formula, system, theory, remark, C_Q(¹⁷O) [MHz]
a-InGaZnO (In:Ga:Zn = 3:2:1), "O atom (bonded to 1 In and 2 Ga; to 2 In and 2 Ga without the defect; 1.53 Å from the defect) at interstitial H (charge -1; as a hydroxyl; nearest metals Ga at 2.3 Å, In at 2.3 Å, In at 2.6 Å, In at 2.9 Å and Ga at 2.9 Å)", HSE06 on r2SCAN geometries, "such values missed their lab check; a learned potential made the glass; it may ionize in a larger cell; metals trap two of the electrons, and in HSE06 such forms are almost never as stable as charge +1", -4.83